compound & space group & system & functional & remark & result \\
\hline
murashkoite (iron monophosphide) & - & -3% (010) biaxial strain & PBE & doubtful & density of states N(E) averaged over approximately E$_F$ ± 0.2 eV 0.497 states/eV per atom; strain-induced change in total energy 27.54 meV/atom \\
La$_3$Ti$_2$AlO$_9$ & P4/mmm, no. 123 & +2% (100) biaxial strain & r2SCAN & - & density of states N(E) averaged over approximately E$_F$ ± 0.4 eV 0.334 states/eV per atom; strain-induced change in total energy 11.24 meV/atom; average of the two in-plane principal stresses (tension taken as positive) 7.248 GPa \\
Ti$_2$CN & P3m1, no. 156 & - & PBE & - & density of states N(E) averaged over approximately E$_F$ ± 0.4 eV 0.311 states/eV per atom; total energy with respect to the P$\bar{3}$m1-ordered phase -10.98 meV/atom \\
HfNb$_4$VN$_6$ & P3m1, no. 156 & - & PBE & doubtful: it includes the strain energy of another functional's geometry & enthalpy of formation -1.08 eV/atom \\
ordered Hf$_{0.75}$Ti$_{0.25}$O$_2$ & I$\bar{4}$2m, no. 121 & - & PBEsol & - & static k value 47.6 \\
B1 indium(III) nitride & - & constrained to the HfN lattice & PBE & doubtful & single-crystal elastic constant C11 442.5 GPa; Poisson's ratio ν$_H$ in the Hill approximation 0.285; polycrystalline longitudinal elastic wave velocity v$_l$ 6.937 km s⁻¹ \\
ordered Hf$_{0.25}$Zr$_{0.375}$Ti$_{0.375}$Si & Pmm2, no. 25 & under 3 GPa pressure & PBEsol & - & density of states N(E) averaged over approximately E$_F$ ± 0.4 eV 0.515 states/eV per atom \\
Hg$_2$ZnS$_3$ & I$\bar{4}$m2, no. 119 & - & PBE & - & enthalpy of formation -0.38 eV/atom \\